compound & system & method & remark & result \\
\hline
Sn(100) (I4$_{1}$/amd)/MgAl$_{2}$O$_{4}$(110) (Fd-3m) & - & r²SCAN+rVV10 with HSE06 band edges & this method failed a lab check: a barrier's change between two metals on one substrate & n-type barrier height 3.44 eV; p-type barrier height 3.83 eV \\
Ni(110) contact to single-layer SnS & - & r²SCAN+rVV10 & the sheet didn't stay whole & unrelaxed work of adhesion 3.004 J/m2; interfacial separation d$_{int}$ 1.405 Å; WF of the contact 4.393 eV; change in vacuum level upon adsorption of the 2D material -0.528 eV \\
P4/mmm CoPt(001) on I41/amd TiO2(112) & - & r²SCAN+rVV10 & - & shortest film–substrate distance 1.91 Å; potential step due to the interface dipole -1.12 eV \\
CaIn$_{2}$P$_{2}$(0001) (P6$_{3}$/mmc)/RuSi(100) (P2$_{1}$3) interface & - & r²SCAN+rVV10 & - & ideal work of separation 2.61 J/m2; shortest film–substrate distance 2.62 Å; potential step due to the interface dipole -0.31 eV \\
GaAs0.3125Sb0.6875/Hg0.0625Cd0.9375Se on GaSb(110) & - & HSE06 + SOC & - & valence band discontinuity ΔE$_{v}$ (positive if higher in GaAs$_{0.3125}$Sb$_{0.6875}$) 1.319 eV; calculated band gap of GaAs$_{0.3125}$Sb$_{0.6875}$ 0.179 eV; calculated band gap of Hg$_{0.0625}$Cd$_{0.9375}$Se 1.262 eV \\
film of ScB$_{12}$ on N-terminated diamond(111) & - & r²SCAN with HSE06 band edges & this method failed its lab check & n-type barrier height 2.98 eV; p-type barrier height 2.32 eV \\
AgTaO$_{3}$/KTaO$_{3}$ interface, coherently strained to (001)-oriented KTaO$_{3}$ & - & a dielectric-dependent hybrid + SOC & this method failed a lab check: barrier for electrons & conduction band discontinuity ΔE$_{c}$ (positive if higher in KTaO$_{3}$) -0.149 eV \\
Cr$_{2}$O$_{3}$(0001) (R-3c)/CdS(0001)A (P6$_{3}$mc) junction & - & r²SCAN+rVV10 with HSE06 band edges & - & valence band discontinuity ΔE$_{v}$ (positive if higher in Cr$_{2}$O$_{3}$) -0.60 eV; conduction band discontinuity ΔE$_{c}$ (positive if higher in Cr$_{2}$O$_{3}$) 1.75 eV \\
a-Hf$_{0.5}$Sc$_{0.5}$O$_{1.5}$N$_{0.17}$/single-layer MoTe$_{2}$ gate stack & - & r²SCAN & a learned potential made the glass; this method failed its lab check & density of the dielectric 6.571 g/cm^3; insulator's high-frequency relative permittivity ε$_{∞}$ 4.363 \\
Al$_{0.75}$Ga$_{0.25}$As$_{0.5625}$P$_{0.4375}$/In$_{x}$Al$_{1-x}$P (x = 0.75) interface, coherently strained to (001)-oriented GaAs & - & HSE06 + SOC & - & conduction band discontinuity ΔE$_{c}$ (positive if higher in In$_{0.75}$Al$_{0.25}$P) 0.138 eV; valence band discontinuity ΔE$_{v}$ (positive if higher in Al$_{0.75}$Ga$_{0.25}$As$_{0.5625}$P$_{0.4375}$) -0.031 eV; calculated band gap of Al$_{0.75}$Ga$_{0.25}$As$_{0.5625}$P$_{0.4375}$ 1.896 eV; calculated band gap of In$_{0.75}$Al$_{0.25}$P 2.002 eV \\
Pt(111) on LaInO3(001) (orthorhombic perovskite structure) & - & r²SCAN+rVV10 & this method failed a lab check: a work of adhesion's change between two substrates & ideal work of separation 1.79 J/m2; W$_{adh}$ (upper limit 2 × metal surface energy) 1.79 J/m2; wetting angle 99 deg \\
Cr on c-BN(001) & - & r²SCAN & - & γ$_{int}$ 4.35 J/m2 \\
2D heterostructure GeBi$_{2}$Te$_{4}$/PtSe$_{2}$ & - & r²SCAN+rVV10 & - & binding energy E$_{b}$ 14.99 meV/Å²; interface spacing 3.465 Å; interface dipole barrier -0.132 eV \\
AuSn on BAs(110) & - & r²SCAN with HSE06 band edges & this method failed its lab check & n-type barrier height 1.44 eV; p-type barrier height 0.32 eV \\
InAs$_{1-x}$P$_{x}$ (x = 0.8125)/In$_{x}$Ga$_{1-x}$As (x = 0.375) interface, coherently strained to (001)-oriented InP & - & HSE06 + SOC & - & conduction band discontinuity ΔE$_{c}$ (positive if higher in In$_{0.375}$Ga$_{0.625}$As) -0.209 eV; valence band discontinuity ΔE$_{v}$ (positive if higher in InAs$_{0.1875}$P$_{0.8125}$) -0.356 eV; calculated band gap of InAs$_{0.1875}$P$_{0.8125}$ 1.166 eV; calculated band gap of In$_{0.375}$Ga$_{0.625}$As 0.602 eV \\
crystalline Ni$_{3}$Ti electrode on a-HfSiO$_{4}$, with 2 interfacial O atoms per nm² & - & r²SCAN & a learned potential made the glass; this method failed its lab check & metal gate effective work function 4.567 eV \\
film of NiAs$_{2}$ on β-Ga$_{2}$O$_{3}$(100) & - & r²SCAN & - & γ$_{int}$ 1.33 J/m2 \\
a-Ca$_{0.8}$Nb$_{0.2}$O$_{1.11}$N$_{0.12}$/4H-SiC gate stack & - & dielectric-dependent PBE0 & a learned potential made the glass & calculated band gap of the dielectric 4.915 eV \\
IrO$_{2}$(110) (P4$_{2}$/mnm)/Ag$_{2}$SiS$_{3}$(001) (P2$_{1}$/c) & - & r²SCAN+rVV10 with HSE06 band edges & this method failed a lab check: a barrier's change between two metals on one substrate & n-type barrier height 1.96 eV; p-type barrier height 0.55 eV \\
β-Al0.75In0.5Ga0.75O3/β-In0.25Ga1.75O3 on β-Ga2O3(−201) & - & a dielectric-dependent hybrid + SOC & this method failed a lab check: barrier for holes & valence band discontinuity ΔE$_{v}$ (positive if higher in β-Al$_{0.75}$In$_{0.5}$Ga$_{0.75}$O$_{3}$) 0.149 eV \\
Be5Au on β-Ga2O3(100) & - & r²SCAN & - & γ$_{int}$ -3.96 J/m2 \\
interstitial F atom at the Si$_{0.5}$Ge$_{0.5}$-on-Ge(001) interface & 1.55 x 10^14 cm^-2 & HSE & the alloy is an ordered stand-in & solute segregation energy ΔE$_{seg}$ referenced to a bulk-like site in Ge -0.28 eV; segregation energy E$_{seg}$ from the Si$_{0.5}$Ge$_{0.5}$ interior -0.10 eV; site energy inside Si$_{0.5}$Ge$_{0.5}$ with respect to that inside Ge -0.18 eV \\
substitutional Te on the N site at the TiN(111)/GaN(10-10) interface & 3.03 x 10^14 cm^-2 & r²SCAN & the contact is strongly strained; the reference site may not be converged; a lone dopant may differ; an idealized interface; this method failed its lab check on Si and Ge & segregation energy E$_{seg}$ from the GaN interior -3.82 eV; segregation energy E$_{seg}$ from the TiN interior -5.32 eV; partitioning energy (bulk TiN minus bulk GaN) 1.50 eV \\
Al0.5625Ga0.4375As/AlAs on AlAs0.8125P0.1875(001) & - & HSE06 + SOC & - & conduction band discontinuity ΔE$_{c}$ (positive if higher in AlAs) -0.244 eV; valence band discontinuity ΔE$_{v}$ (positive if higher in Al$_{0.5625}$Ga$_{0.4375}$As) 0.263 eV; calculated band gap of Al$_{0.5625}$Ga$_{0.4375}$As 1.918 eV; calculated band gap of AlAs 1.936 eV \\